Relaxed structures from a DFT study of Cl substituting for Si at the coincidence interface of tetragonal MoSi2(110) with N-terminated wurtzite AlN(000-1)

They can include metastable forms and reference structures, such as a clean host or a free molecule. Learned potentials proposed many of the starting structures, and made any amorphous part.

A slab (Al36Mo27N36Si54, net moment 6.1 μB), relaxed in r2SCAN with the first 30 atoms held:
153
Lattice="9.0347 0 0 4.4959 7.8367 0 0 0 37.78" pbc="T T F"
N 1.298 1.207 13.974
N 8.833 3.816 14.021
N 7.306 6.453 14.024
N 4.281 1.218 14.091
N 7.326 1.229 14.098
N 2.79 3.796 14.084
N 5.795 3.817 14.109
N 4.314 6.432 14.093
N 10.301 6.428 14.138
Al 2.757 0.34 14.695
Al 8.858 0.356 14.735
Al 10.304 2.911 14.682
Al 5.811 0.359 14.801
Al 4.296 2.95 14.805
Al 7.338 2.995 14.759
Al 8.756 5.531 14.757
Al 5.85 5.563 14.759
Al 11.84 5.551 14.793
Si 12.154 7.495 17.202
Mo 0.936 0.997 17.265
Si 7.702 2.291 17.278
Si 9.954 3.616 17.256
Mo 7.682 4.904 17.3
Si 5.426 6.222 17.276
Si 9.951 6.218 17.268
Si 7.698 7.517 17.259
Mo 5.437 1.001 17.413
Si 3.211 2.314 17.371
Si 5.39 3.575 17.36
Mo 3.178 4.898 17.41
N 5.815 0.337 6.5
N 10.325 2.952 6.505
N 5.798 5.563 6.502
N 4.301 2.95 6.748
N 7.311 2.95 6.75
N 11.822 5.565 6.749
N 2.804 0.339 6.754
N 8.823 0.337 6.755
N 8.813 5.565 6.752
Al 4.383 1.169 7.102
Al 7.246 1.169 7.107
Al 1.295 1.293 7.095
Al 2.726 3.784 7.099
Al 8.888 3.782 7.097
Al 5.806 3.906 7.101
Al 4.364 6.392 7.105
Al 7.233 6.392 7.099
Al 10.318 6.519 7.108
N 1.294 1.206 9.038
N 4.314 1.214 9.042
N 7.317 1.212 9.047
N 2.803 3.83 9.04
N 5.806 3.82 9.04
N 8.812 3.826 9.038
N 4.29 6.432 9.046
N 7.307 6.433 9.039
N 10.322 6.437 9.048
Al 2.809 0.339 9.621
Al 8.819 0.335 9.634
Al 4.303 2.952 9.643
Al 7.31 2.951 9.641
Al 10.327 2.956 9.615
Al 5.799 5.561 9.637
Al 8.817 5.567 9.637
Al 5.815 0.338 9.658
Al 11.822 5.565 9.658
N 2.812 0.34 11.526
N 8.813 0.332 11.546
N 10.33 2.957 11.522
N 8.819 5.568 11.546
N 5.814 0.336 11.581
N 4.303 2.951 11.559
N 7.306 2.951 11.557
N 5.797 5.557 11.553
N 11.819 5.565 11.581
Al 1.296 1.209 12.087
Al 8.822 3.824 12.129
Al 7.309 6.438 12.132
Al 4.303 1.213 12.172
Al 7.32 1.215 12.182
Al 2.795 3.818 12.166
Al 5.802 3.821 12.177
Al 4.298 6.434 12.18
Al 10.311 6.432 12.21
Si 4.323 0.34 19.537
Si 8.851 0.348 19.476
Si 2.034 1.633 19.532
Si 6.561 1.637 19.536
Mo 8.825 2.949 19.547
Si 6.575 4.263 19.535
Si 11.087 4.262 19.533
Si 4.291 5.558 19.534
Si 8.802 5.553 19.5
Mo 6.556 6.869 19.547
Mo 4.304 2.948 19.617
Mo 11.077 6.871 19.572
Mo 0.923 0.988 21.819
Mo 5.442 0.991 21.834
Si 3.188 2.3 21.814
Si 7.708 2.301 21.789
Si 5.429 3.599 21.82
Si 9.938 3.597 21.793
Mo 3.175 4.911 21.828
Mo 7.692 4.911 21.824
Si 5.443 6.225 21.792
Si 9.958 6.223 21.796
Si 7.673 7.511 21.801
Si 12.189 7.515 21.794
Si 11.094 4.269 24.047
Si 4.299 5.565 24.047
Si 4.325 0.343 24.073
Si 8.84 0.34 24.07
Si 2.04 1.631 24.057
Si 6.551 1.636 24.065
Mo 8.821 2.944 24.07
Mo 4.305 2.957 24.095
Si 6.578 4.266 24.084
Si 8.805 5.559 24.074
Mo 6.558 6.87 24.09
Mo 11.073 6.867 24.089
Si 9.928 3.592 26.237
Mo 5.428 1.009 26.343
Si 3.182 2.294 26.332
Si 7.691 2.299 26.316
Mo 3.201 4.915 26.321
Si 5.441 6.221 26.342
Mo 0.911 0.988 26.351
Si 5.432 3.603 26.362
Mo 7.701 4.903 26.369
Si 9.944 6.235 26.369
Si 7.668 7.518 26.356
Si 12.179 7.529 26.355
Si 11.043 4.261 28.283
Mo 8.867 2.942 28.531
Mo 6.574 6.835 28.543
Si 4.301 0.326 28.587
Si 8.762 0.414 28.613
Si 6.48 1.724 28.583
Si 4.374 5.515 28.585
Mo 11.028 6.954 28.598
Si 2.049 1.588 28.652
Mo 4.22 2.934 28.65
Si 6.602 4.274 28.762
Si 8.816 5.631 28.753
Mo 10.66 4.582 30.547
Mo 4.142 6.831 30.625
Si 1.958 0.044 30.793
Si 7.063 0.979 30.796
Mo 9.396 1.983 30.766
Si 8.137 4.16 30.761
Si 4.305 4.373 30.82
Si 2.9 2.361 30.924
Si 10.575 6.873 31.194

A slab (Al36ClMo27N36Si53, net moment 6.1 μB), relaxed in r2SCAN with the first 30 atoms held:
153
Lattice="9.0347 0 0 4.4959 7.8367 0 0 0 37.78" pbc="T T F"
N 1.298 1.207 13.974
N 8.833 3.816 14.021
N 7.306 6.453 14.024
N 4.281 1.218 14.091
N 7.326 1.229 14.098
N 2.79 3.796 14.084
N 5.795 3.817 14.109
N 4.314 6.432 14.093
N 10.301 6.428 14.138
Al 2.757 0.34 14.695
Al 8.858 0.356 14.735
Al 10.304 2.911 14.682
Al 5.811 0.359 14.801
Al 4.296 2.95 14.805
Al 7.338 2.995 14.759
Al 8.756 5.531 14.757
Al 5.85 5.563 14.759
Al 11.84 5.551 14.793
Si 12.154 7.495 17.202
Mo 0.936 0.997 17.265
Si 7.702 2.291 17.278
Si 9.954 3.616 17.256
Mo 7.682 4.904 17.3
Si 5.426 6.222 17.276
Si 9.951 6.218 17.268
Si 7.698 7.517 17.259
Mo 5.437 1.001 17.413
Si 3.211 2.314 17.371
Si 5.39 3.575 17.36
Mo 3.178 4.898 17.41
N 5.815 0.337 6.499
N 10.325 2.952 6.505
N 5.798 5.563 6.502
N 4.301 2.95 6.748
N 7.311 2.95 6.75
N 11.822 5.565 6.749
N 2.804 0.339 6.754
N 8.823 0.337 6.755
N 8.813 5.565 6.752
Al 4.383 1.169 7.102
Al 7.246 1.169 7.107
Al 1.295 1.293 7.095
Al 2.726 3.784 7.099
Al 8.888 3.782 7.097
Al 5.806 3.906 7.101
Al 4.364 6.392 7.106
Al 7.233 6.392 7.099
Al 10.318 6.519 7.108
N 1.294 1.206 9.038
N 4.314 1.214 9.042
N 7.317 1.212 9.046
N 2.803 3.83 9.041
N 5.807 3.82 9.04
N 8.812 3.826 9.038
N 4.29 6.432 9.046
N 7.308 6.433 9.039
N 10.322 6.437 9.047
Al 2.809 0.339 9.621
Al 8.819 0.335 9.634
Al 4.303 2.952 9.643
Al 7.31 2.951 9.641
Al 10.327 2.956 9.615
Al 5.799 5.561 9.637
Al 8.817 5.567 9.637
Al 5.815 0.338 9.658
Al 11.822 5.565 9.658
N 2.812 0.34 11.526
N 8.813 0.332 11.546
N 10.33 2.957 11.522
N 8.819 5.568 11.546
N 5.814 0.336 11.581
N 4.303 2.951 11.559
N 7.306 2.951 11.557
N 5.797 5.557 11.554
N 11.819 5.565 11.581
Al 1.296 1.209 12.087
Al 8.822 3.824 12.129
Al 7.309 6.438 12.132
Al 4.303 1.213 12.171
Al 7.32 1.215 12.182
Al 2.796 3.818 12.166
Al 5.803 3.821 12.177
Al 4.298 6.434 12.18
Al 10.311 6.432 12.21
Si 4.324 0.341 19.537
Si 8.852 0.349 19.478
Si 2.034 1.633 19.532
Si 6.562 1.638 19.537
Mo 8.826 2.95 19.546
Si 6.575 4.264 19.534
Si 11.087 4.262 19.535
Si 4.292 5.558 19.535
Si 8.802 5.553 19.5
Mo 6.557 6.869 19.545
Mo 4.304 2.948 19.616
Mo 11.078 6.871 19.57
Mo 0.923 0.989 21.814
Mo 5.444 0.991 21.833
Si 3.187 2.301 21.811
Si 7.711 2.302 21.795
Si 5.43 3.599 21.817
Si 9.937 3.597 21.799
Mo 3.174 4.91 21.828
Mo 7.694 4.912 21.819
Si 5.443 6.227 21.795
Si 9.96 6.224 21.794
Si 7.672 7.513 21.802
Si 12.19 7.516 21.793
Si 4.33 0.345 24.073
Si 8.842 0.343 24.07
Si 2.04 1.633 24.06
Si 6.561 1.637 24.069
Mo 8.826 2.942 24.082
Mo 4.309 2.958 24.086
Si 6.581 4.267 24.067
Si 11.091 4.263 24.05
Si 4.296 5.562 24.052
Si 8.805 5.558 24.067
Mo 6.554 6.876 24.086
Mo 11.077 6.863 24.085
Mo 5.439 0.997 26.333
Si 3.189 2.301 26.321
Si 5.451 3.599 26.33
Si 9.916 3.581 26.297
Mo 3.18 4.913 26.334
Mo 7.693 4.91 26.329
Si 9.938 6.231 26.338
Mo 0.917 0.992 26.362
Si 7.7 2.307 26.373
Si 5.45 6.221 26.352
Si 7.673 7.52 26.352
Si 12.179 7.522 26.352
Si 11.009 4.293 28.366
Si 4.353 5.448 28.535
Si 4.37 0.319 28.592
Si 8.856 0.411 28.603
Si 2.133 1.585 28.59
Si 6.522 1.684 28.647
Mo 4.317 2.93 28.557
Mo 8.84 2.969 28.633
Si 8.784 5.594 28.614
Mo 6.54 6.819 28.601
Mo 11.096 6.878 28.566
Si 6.635 4.264 28.687
Mo 12.819 6.675 30.581
Mo 1.178 1.038 30.739
Mo 11.173 4.206 30.696
Si 7.663 1.362 30.77
Si 3.428 2.092 30.834
Si 4.73 4.201 30.788
Si 6.189 6.256 31.028
Si 8.985 3.202 31.237
Cl 11.173 6.082 32.27

A slab (Al36Mo27N36Si54, net moment 6.1 μB), relaxed in r2SCAN with the first 30 atoms held:
153
Lattice="9.0347 0 0 4.4959 7.8367 0 0 0 37.78" pbc="T T F"
N 1.298 1.207 13.974
N 8.833 3.816 14.021
N 7.306 6.453 14.024
N 4.281 1.218 14.091
N 7.326 1.229 14.098
N 2.79 3.796 14.084
N 5.795 3.817 14.109
N 4.314 6.432 14.093
N 10.301 6.428 14.138
Al 2.757 0.34 14.695
Al 8.858 0.356 14.735
Al 10.304 2.911 14.682
Al 5.811 0.359 14.801
Al 4.296 2.95 14.805
Al 7.338 2.995 14.759
Al 8.756 5.531 14.757
Al 5.85 5.563 14.759
Al 11.84 5.551 14.793
Si 12.154 7.495 17.202
Mo 0.936 0.997 17.265
Si 7.702 2.291 17.278
Si 9.954 3.616 17.256
Mo 7.682 4.904 17.3
Si 5.426 6.222 17.276
Si 9.951 6.218 17.268
Si 7.698 7.517 17.259
Mo 5.437 1.001 17.413
Si 3.211 2.314 17.371
Si 5.39 3.575 17.36
Mo 3.178 4.898 17.41
N 5.815 0.337 6.499
N 10.325 2.952 6.505
N 5.798 5.563 6.502
N 4.301 2.95 6.748
N 7.311 2.95 6.75
N 11.822 5.565 6.749
N 2.804 0.339 6.754
N 8.823 0.337 6.755
N 8.813 5.565 6.752
Al 4.383 1.169 7.102
Al 7.246 1.169 7.107
Al 1.295 1.293 7.095
Al 2.726 3.784 7.099
Al 8.888 3.782 7.097
Al 5.806 3.906 7.101
Al 4.364 6.392 7.106
Al 7.233 6.392 7.099
Al 10.318 6.519 7.108
N 1.294 1.206 9.038
N 4.314 1.214 9.042
N 7.317 1.212 9.046
N 2.803 3.83 9.04
N 5.806 3.82 9.04
N 8.812 3.826 9.038
N 4.29 6.432 9.046
N 7.308 6.433 9.039
N 10.322 6.437 9.047
Al 2.809 0.339 9.621
Al 8.819 0.335 9.634
Al 4.303 2.952 9.643
Al 7.31 2.951 9.641
Al 10.327 2.956 9.615
Al 5.799 5.561 9.637
Al 8.817 5.567 9.637
Al 5.815 0.338 9.658
Al 11.822 5.565 9.658
N 2.812 0.34 11.526
N 8.813 0.332 11.546
N 10.33 2.957 11.522
N 8.819 5.568 11.546
N 5.814 0.336 11.581
N 4.303 2.951 11.559
N 7.306 2.951 11.557
N 5.797 5.557 11.554
N 11.819 5.565 11.581
Al 1.296 1.209 12.087
Al 8.822 3.824 12.129
Al 7.309 6.438 12.132
Al 4.303 1.213 12.171
Al 7.32 1.215 12.182
Al 2.796 3.818 12.166
Al 5.803 3.821 12.177
Al 4.298 6.434 12.18
Al 10.311 6.432 12.21
Si 4.323 0.34 19.538
Si 8.851 0.348 19.477
Si 2.034 1.633 19.532
Si 6.561 1.637 19.538
Mo 8.825 2.949 19.546
Si 6.575 4.263 19.534
Si 11.087 4.261 19.533
Si 4.292 5.558 19.534
Si 8.802 5.553 19.5
Mo 6.557 6.869 19.546
Mo 4.304 2.948 19.616
Mo 11.077 6.87 19.571
Mo 0.923 0.987 21.817
Mo 5.442 0.991 21.834
Si 3.188 2.3 21.811
Si 7.707 2.3 21.791
Si 5.431 3.599 21.819
Si 9.937 3.597 21.794
Mo 3.175 4.911 21.826
Mo 7.694 4.912 21.822
Si 5.444 6.226 21.793
Si 9.958 6.224 21.796
Si 7.673 7.513 21.804
Si 12.189 7.516 21.795
Si 11.092 4.269 24.04
Si 4.302 5.568 24.044
Si 4.326 0.343 24.082
Si 8.84 0.341 24.073
Si 2.04 1.63 24.055
Si 6.555 1.636 24.073
Mo 8.818 2.944 24.072
Mo 4.308 2.955 24.087
Si 6.582 4.267 24.08
Si 8.805 5.56 24.072
Mo 6.56 6.869 24.093
Mo 11.073 6.868 24.086
Si 9.918 3.586 26.238
Mo 0.91 0.996 26.347
Si 3.17 2.292 26.316
Si 5.429 3.601 26.33
Mo 3.195 4.926 26.297
Mo 5.433 0.996 26.353
Si 7.696 2.302 26.356
Mo 7.698 4.907 26.377
Si 5.461 6.233 26.368
Si 9.947 6.233 26.366
Si 7.668 7.509 26.377
Si 12.183 7.537 26.356
Si 11.028 4.268 28.261
Mo 4.229 2.937 28.542
Si 4.298 5.494 28.529
Si 4.319 0.325 28.612
Si 8.818 0.429 28.627
Mo 8.877 2.974 28.573
Mo 6.553 6.836 28.618
Mo 11.059 6.918 28.601
Si 2.094 1.564 28.65
Si 6.474 1.699 28.666
Si 6.578 4.196 28.684
Si 8.821 5.62 28.752
Mo 10.952 4.524 30.574
Mo 4.238 6.765 30.596
Mo 9.695 1.779 30.723
Si 4.476 4.255 30.681
Si 7.228 1.017 30.842
Si 6.607 5.471 30.805
Si 3.115 2.245 30.907
Si 8.534 4.026 30.984
Si 10.787 6.827 31.203

A slab (Al36ClMo27N36Si53, net moment 5.1 μB), relaxed in r2SCAN with the first 30 atoms held:
153
Lattice="9.0347 0 0 4.4959 7.8367 0 0 0 37.78" pbc="T T F"
N 1.298 1.207 13.974
N 8.833 3.816 14.021
N 7.306 6.453 14.024
N 4.281 1.218 14.091
N 7.326 1.229 14.098
N 2.79 3.796 14.084
N 5.795 3.817 14.109
N 4.314 6.432 14.093
N 10.301 6.428 14.138
Al 2.757 0.34 14.695
Al 8.858 0.356 14.735
Al 10.304 2.911 14.682
Al 5.811 0.359 14.801
Al 4.296 2.95 14.805
Al 7.338 2.995 14.759
Al 8.756 5.531 14.757
Al 5.85 5.563 14.759
Al 11.84 5.551 14.793
Si 12.154 7.495 17.202
Mo 0.936 0.997 17.265
Si 7.702 2.291 17.278
Si 9.954 3.616 17.256
Mo 7.682 4.904 17.3
Si 5.426 6.222 17.276
Si 9.951 6.218 17.268
Si 7.698 7.517 17.259
Mo 5.437 1.001 17.413
Si 3.211 2.314 17.371
Si 5.39 3.575 17.36
Mo 3.178 4.898 17.41
Cl 8.819 5.567 4.789
N 5.818 0.34 6.52
N 10.325 2.949 6.527
N 5.795 5.565 6.522
N 8.813 5.565 6.557
N 4.301 2.95 6.743
N 7.313 2.957 6.75
N 11.815 5.563 6.748
N 2.809 0.334 6.753
N 8.823 0.337 6.758
Al 4.383 1.173 7.105
Al 7.25 1.174 7.116
Al 1.297 1.287 7.104
Al 2.729 3.782 7.102
Al 8.888 3.79 7.098
Al 5.802 3.904 7.103
Al 4.357 6.393 7.113
Al 7.239 6.388 7.099
Al 10.312 6.517 7.106
N 1.294 1.202 9.044
N 4.312 1.215 9.043
N 2.805 3.832 9.042
N 5.807 3.818 9.042
N 8.812 3.839 9.024
N 7.319 6.426 9.024
N 10.31 6.431 9.032
N 7.319 1.214 9.052
N 4.286 6.434 9.051
Al 2.81 0.334 9.62
Al 8.819 0.335 9.641
Al 4.303 2.952 9.647
Al 7.313 2.955 9.64
Al 10.325 2.957 9.608
Al 5.801 5.562 9.631
Al 5.815 0.335 9.651
Al 8.816 5.567 9.656
Al 11.817 5.567 9.657
N 2.812 0.338 11.524
N 8.813 0.332 11.55
N 10.329 2.958 11.518
N 5.798 5.558 11.549
N 5.814 0.334 11.577
N 4.303 2.951 11.561
N 7.308 2.953 11.556
N 8.819 5.568 11.552
N 11.817 5.566 11.58
Al 1.297 1.21 12.087
Al 8.823 3.823 12.133
Al 7.306 6.439 12.136
Al 4.303 1.212 12.171
Al 7.32 1.215 12.182
Al 2.794 3.818 12.166
Al 5.803 3.821 12.177
Al 4.298 6.433 12.179
Al 10.312 6.434 12.214
Si 4.324 0.34 19.538
Si 8.851 0.348 19.478
Si 2.034 1.633 19.532
Si 6.561 1.637 19.538
Mo 8.826 2.949 19.545
Si 6.576 4.263 19.535
Si 11.088 4.262 19.536
Si 4.292 5.558 19.536
Si 8.803 5.553 19.501
Mo 6.556 6.869 19.545
Mo 4.305 2.947 19.615
Mo 11.077 6.87 19.57
Mo 0.921 0.988 21.813
Mo 5.442 0.989 21.834
Si 3.187 2.299 21.809
Si 7.71 2.301 21.796
Si 5.432 3.6 21.814
Si 9.939 3.597 21.797
Mo 3.175 4.91 21.83
Mo 7.696 4.911 21.819
Si 5.443 6.225 21.8
Si 9.959 6.222 21.799
Si 7.673 7.511 21.804
Si 12.187 7.513 21.794
Si 4.327 0.337 24.078
Si 8.837 0.336 24.06
Si 2.04 1.63 24.052
Si 6.557 1.631 24.071
Mo 8.825 2.945 24.076
Mo 4.312 2.951 24.077
Si 6.588 4.271 24.069
Si 11.089 4.264 24.054
Si 4.294 5.562 24.062
Si 8.81 5.56 24.081
Mo 6.558 6.871 24.087
Mo 11.071 6.865 24.091
Mo 0.917 0.978 26.327
Si 3.188 2.295 26.288
Si 7.701 2.301 26.316
Si 5.446 3.609 26.295
Si 9.938 3.59 26.308
Mo 3.179 4.914 26.325
Mo 5.436 0.979 26.355
Mo 7.698 4.922 26.355
Si 5.451 6.221 26.354
Si 9.956 6.226 26.398
Si 7.675 7.515 26.394
Si 12.177 7.508 26.372
Si 2.115 1.633 28.49
Mo 8.824 2.939 28.525
Mo 4.292 2.965 28.463
Si 11.023 4.296 28.49
Si 4.351 5.436 28.536
Si 8.879 0.421 28.563
Si 6.512 1.73 28.56
Si 6.622 4.224 28.632
Mo 11.134 6.864 28.647
Mo 6.526 6.858 28.664
Si 4.371 0.291 28.756
Si 8.797 5.572 28.764
Si 7.61 1.271 30.579
Si 3.562 1.752 30.627
Mo 3.224 4.232 30.611
Mo 4.127 6.765 30.564
Mo 1.093 1.459 30.68
Si 9.759 4.102 30.681
Si 5.859 4.903 30.821
Si 6.571 7.104 31.233

A slab (Al36ClMo27N36Si53, net moment 7.1 μB), relaxed in r2SCAN with the first 30 atoms held:
153
Lattice="9.0347 0 0 4.4959 7.8367 0 0 0 37.78" pbc="T T F"
N 1.298 1.207 13.974
N 8.833 3.816 14.021
N 7.306 6.453 14.024
N 4.281 1.218 14.091
N 7.326 1.229 14.098
N 2.79 3.796 14.084
N 5.795 3.817 14.109
N 4.314 6.432 14.093
N 10.301 6.428 14.138
Al 2.757 0.34 14.695
Al 8.858 0.356 14.735
Al 10.304 2.911 14.682
Al 5.811 0.359 14.801
Al 4.296 2.95 14.805
Al 7.338 2.995 14.759
Al 8.756 5.531 14.757
Al 5.85 5.563 14.759
Al 11.84 5.551 14.793
Si 12.154 7.495 17.202
Mo 0.936 0.997 17.265
Si 7.702 2.291 17.278
Si 9.954 3.616 17.256
Mo 7.682 4.904 17.3
Si 5.426 6.222 17.276
Si 9.951 6.218 17.268
Si 7.698 7.517 17.259
Mo 5.437 1.001 17.413
Si 3.211 2.314 17.371
Si 5.39 3.575 17.36
Mo 3.178 4.898 17.41
Cl 1.298 1.24 3.69
Al 1.298 1.197 5.802
N 2.774 0.364 6.549
N 5.799 5.568 6.545
N 5.818 0.325 6.56
N 8.861 0.364 6.556
N 10.327 2.885 6.555
N 4.31 2.938 6.741
N 7.306 2.938 6.743
N 8.808 5.547 6.755
N 11.831 5.547 6.754
Al 4.337 1.156 7.093
Al 7.297 1.156 7.099
Al 5.807 3.898 7.108
Al 4.367 6.444 7.099
Al 7.234 6.443 7.09
Al 10.32 6.492 7.132
Al 2.763 3.766 7.157
Al 8.855 3.765 7.153
N 4.314 1.213 9.025
N 7.318 1.21 9.031
N 5.807 3.819 9.044
N 8.819 3.825 9.05
N 4.285 6.436 9.032
N 7.314 6.436 9.024
N 2.798 3.828 9.053
N 10.323 6.43 9.059
N 1.294 1.212 9.165
Al 2.815 0.339 9.609
Al 5.815 0.341 9.645
Al 8.813 0.334 9.625
Al 4.307 2.943 9.647
Al 7.308 2.942 9.645
Al 10.328 2.954 9.637
Al 5.8 5.569 9.623
Al 8.812 5.572 9.644
Al 11.828 5.57 9.666
N 2.82 0.337 11.528
N 8.806 0.328 11.55
N 10.33 2.967 11.541
N 5.798 5.559 11.546
N 8.818 5.568 11.548
N 5.814 0.337 11.574
N 4.303 2.95 11.558
N 7.307 2.95 11.556
N 11.822 5.565 11.583
Al 1.296 1.207 12.073
Al 8.82 3.826 12.136
Al 7.307 6.439 12.133
Al 4.305 1.212 12.172
Al 7.319 1.213 12.184
Al 2.799 3.82 12.173
Al 5.803 3.823 12.174
Al 4.3 6.434 12.181
Al 10.311 6.434 12.208
Si 4.323 0.34 19.538
Si 8.851 0.348 19.478
Si 2.034 1.633 19.532
Si 6.561 1.637 19.538
Mo 8.826 2.95 19.545
Si 6.576 4.264 19.535
Si 11.087 4.262 19.535
Si 4.292 5.558 19.536
Si 8.803 5.553 19.501
Mo 6.556 6.869 19.545
Mo 4.305 2.948 19.615
Mo 11.077 6.871 19.57
Mo 0.921 0.989 21.813
Mo 5.442 0.99 21.834
Si 3.186 2.3 21.808
Si 7.709 2.302 21.796
Si 5.431 3.601 21.814
Si 9.939 3.598 21.797
Mo 3.175 4.911 21.83
Mo 7.696 4.912 21.819
Si 5.443 6.226 21.8
Si 9.959 6.223 21.799
Si 7.672 7.512 21.804
Si 12.187 7.514 21.793
Si 4.326 0.338 24.078
Si 8.836 0.337 24.06
Si 2.039 1.631 24.052
Si 6.557 1.632 24.071
Mo 8.825 2.946 24.076
Mo 4.311 2.953 24.077
Si 6.587 4.272 24.069
Si 11.089 4.265 24.054
Si 4.294 5.563 24.062
Si 8.81 5.561 24.081
Mo 6.557 6.872 24.087
Mo 11.071 6.866 24.091
Mo 0.916 0.98 26.326
Si 3.188 2.297 26.288
Si 7.7 2.302 26.316
Si 5.446 3.61 26.295
Si 9.937 3.591 26.308
Mo 3.179 4.916 26.325
Mo 5.435 0.98 26.354
Mo 7.697 4.923 26.355
Si 5.45 6.222 26.354
Si 9.955 6.227 26.398
Si 7.674 7.516 26.394
Si 12.176 7.509 26.372
Si 2.113 1.634 28.489
Mo 8.823 2.941 28.525
Mo 4.291 2.965 28.462
Si 11.022 4.297 28.49
Si 4.35 5.436 28.537
Si 8.878 0.422 28.563
Si 6.511 1.731 28.559
Si 6.621 4.225 28.633
Mo 11.133 6.866 28.647
Mo 6.525 6.859 28.664
Si 4.369 0.292 28.754
Si 8.796 5.573 28.764
Si 7.608 1.273 30.578
Si 3.559 1.757 30.626
Mo 3.221 4.237 30.612
Mo 4.126 6.768 30.564
Mo 1.092 1.46 30.68
Si 9.757 4.104 30.681
Si 5.857 4.905 30.821
Si 6.57 7.106 31.233

A slab (Al36Mo27N36Si54, net moment 6.1 μB), relaxed in r2SCAN with the first 30 atoms held:
153
Lattice="9.0347 0 0 4.4959 7.8367 0 0 0 37.78" pbc="T T F"
N 1.298 1.207 13.974
N 8.833 3.816 14.021
N 7.306 6.453 14.024
N 4.281 1.218 14.091
N 7.326 1.229 14.098
N 2.79 3.796 14.084
N 5.795 3.817 14.109
N 4.314 6.432 14.093
N 10.301 6.428 14.138
Al 2.757 0.34 14.695
Al 8.858 0.356 14.735
Al 10.304 2.911 14.682
Al 5.811 0.359 14.801
Al 4.296 2.95 14.805
Al 7.338 2.995 14.759
Al 8.756 5.531 14.757
Al 5.85 5.563 14.759
Al 11.84 5.551 14.793
Si 12.154 7.495 17.202
Mo 0.936 0.997 17.265
Si 7.702 2.291 17.278
Si 9.954 3.616 17.256
Mo 7.682 4.904 17.3
Si 5.426 6.222 17.276
Si 9.951 6.218 17.268
Si 7.698 7.517 17.259
Mo 5.437 1.001 17.413
Si 3.211 2.314 17.371
Si 5.39 3.575 17.36
Mo 3.178 4.898 17.41
N 5.815 0.337 6.5
N 10.325 2.952 6.505
N 5.798 5.564 6.502
N 4.301 2.95 6.748
N 7.311 2.95 6.75
N 11.822 5.565 6.749
N 2.804 0.339 6.754
N 8.824 0.337 6.755
N 8.813 5.565 6.752
Al 4.383 1.169 7.102
Al 7.246 1.169 7.107
Al 1.295 1.293 7.095
Al 2.726 3.784 7.099
Al 8.888 3.782 7.097
Al 5.806 3.906 7.101
Al 4.364 6.392 7.105
Al 7.234 6.392 7.099
Al 10.318 6.519 7.108
N 1.294 1.206 9.038
N 4.314 1.214 9.042
N 7.317 1.212 9.047
N 2.803 3.83 9.041
N 5.807 3.82 9.04
N 8.812 3.826 9.038
N 4.29 6.432 9.046
N 7.308 6.433 9.039
N 10.322 6.437 9.048
Al 2.809 0.339 9.621
Al 8.819 0.335 9.634
Al 4.304 2.952 9.643
Al 7.31 2.951 9.641
Al 10.327 2.956 9.615
Al 5.799 5.561 9.637
Al 8.817 5.567 9.637
Al 5.815 0.338 9.658
Al 11.822 5.565 9.658
N 2.812 0.34 11.526
N 8.813 0.332 11.546
N 10.33 2.957 11.522
N 8.819 5.568 11.546
N 5.814 0.336 11.581
N 4.303 2.951 11.559
N 7.306 2.951 11.557
N 5.797 5.557 11.554
N 11.819 5.565 11.582
Al 1.296 1.209 12.087
Al 8.822 3.825 12.129
Al 7.309 6.438 12.132
Al 4.303 1.213 12.171
Al 7.32 1.215 12.183
Al 2.796 3.818 12.166
Al 5.803 3.821 12.177
Al 4.298 6.434 12.18
Al 10.311 6.432 12.21
Si 4.323 0.34 19.538
Si 8.851 0.348 19.479
Si 2.035 1.633 19.532
Si 6.562 1.638 19.539
Mo 8.826 2.95 19.544
Si 6.575 4.263 19.535
Si 11.088 4.262 19.537
Si 4.292 5.558 19.537
Si 8.803 5.553 19.501
Mo 6.556 6.869 19.544
Mo 4.304 2.948 19.614
Mo 11.077 6.871 19.568
Mo 0.922 0.99 21.812
Mo 5.443 0.989 21.829
Si 3.187 2.3 21.813
Si 7.711 2.302 21.795
Si 5.43 3.6 21.815
Si 9.94 3.598 21.797
Mo 3.175 4.912 21.828
Mo 7.694 4.91 21.817
Si 5.442 6.225 21.802
Si 9.958 6.222 21.796
Si 7.67 7.511 21.803
Si 12.19 7.514 21.791
Si 4.322 0.34 24.068
Si 8.842 0.338 24.059
Si 2.037 1.63 24.066
Si 6.559 1.635 24.063
Mo 8.83 2.948 24.076
Mo 4.308 2.956 24.076
Si 6.583 4.27 24.072
Si 11.092 4.263 24.057
Si 4.294 5.56 24.074
Si 8.807 5.559 24.072
Mo 6.555 6.87 24.084
Mo 11.074 6.864 24.084
Mo 0.919 0.974 26.338
Mo 5.434 0.992 26.321
Si 3.188 2.292 26.294
Si 7.708 2.302 26.313
Si 5.447 3.604 26.31
Si 9.944 3.598 26.326
Mo 7.688 4.918 26.342
Si 9.946 6.218 26.347
Si 12.206 7.519 26.335
Mo 3.19 4.9 26.354
Si 5.455 6.228 26.378
Si 7.67 7.506 26.397
Si 2.07 1.639 28.48
Si 6.561 1.654 28.519
Mo 4.295 2.919 28.549
Mo 8.86 2.977 28.512
Si 4.343 5.459 28.549
Mo 11.075 6.913 28.514
Si 6.656 4.176 28.646
Si 11.032 4.309 28.589
Si 4.416 0.266 28.666
Si 8.771 0.486 28.738
Si 8.813 5.578 28.697
Mo 6.531 6.84 28.71
Mo 4.099 6.709 30.617
Si 3.616 1.288 30.667
Mo 1.128 1.354 30.739
Mo 3.35 3.775 30.679
Si 9.752 3.78 30.787
Si 5.752 4.887 30.788
Si 10.833 5.835 30.765
Si 6.81 6.965 31.349
Si 0.323 0.071 32.601
